First-principles data

solid CH3BCl5NSi (SMILES CN(B(Cl)Cl)[Si](Cl)(Cl)Cl), P21/m molecular crystal with 2 formula units in the primitive unit cell | r²SCAN+rVV10//rev-vdW-DF2 (remark: the same calculation in rev-vdW-DF2 missed its lab check on differences between like compounds; melting and decomposition are ignored) | log10 of the vapor pressure in Pa at 0 °C 0.5 | log10 of the vapor pressure in Pa at 25 °C 1.7 | log10 of the vapor pressure in Pa at 50 °C 2.8 | log10 of the vapor pressure in Pa at 100 °C 4.4 | T_sub at a vapor pressure of 1 Torr 307 K
solid In(hfac)(Me)2, molecular crystal, I41/a, Z = 8 (primitive cell), ordered model of the disordered structure | r²SCAN+rVV10//rev-vdW-DF2 (remark: the same calculation in rev-vdW-DF2 missed its lab check on differences between like compounds; melting and decomposition are ignored; the volume may be wrong, to judge by measurements; a free molecule has an imaginary mode) | log10 of the vapor pressure in Pa at -50 °C -5.7 | log10 of the vapor pressure in Pa at 0 °C -1.3 | log10 of the vapor pressure in Pa at 25 °C 0.3 | log10 of the vapor pressure in Pa at 50 °C 1.7 | T_sub at a vapor pressure of 1 Torr 333 K
solid Ga(thf)Cl3, P21/m molecular crystal with 2 formula units in the primitive unit cell | rev-vdW-DF2 (remark: this method missed its lab check on differences between like compounds; melting and decomposition are ignored; this method overstates metal-organics' vapor pressures, on average over tenfold; this functional's sublimation energies depend on the pseudopotentials) | log10 of the vapor pressure in Pa at 25 °C -0.7 | log10 of the vapor pressure in Pa at 50 °C 0.6 | log10 of the vapor pressure in Pa at 100 °C 2.5 | log10 of the vapor pressure in Pa at 150 °C 3.9 | T_sub at a vapor pressure of 1 Torr 363 K
solid Ga(C3H9As)I3 (C3H9As has SMILES C[As](C)C), molecular crystal, space group P-1 | r²SCAN-D4//rev-vdW-DF2 (remark: the same calculation in rev-vdW-DF2 missed its lab check on differences between like compounds; melting and decomposition are ignored; this method overstates metal-organics' vapor pressures, on average over tenfold) | log10 of the vapor pressure in Pa at 25 °C -0.7 | log10 of the vapor pressure in Pa at 100 °C 2.6 | log10 of the vapor pressure in Pa at 150 °C 4.2 | log10 of the vapor pressure in Pa at 200 °C 5.4 | T_sub at a vapor pressure of 1 Torr 360 K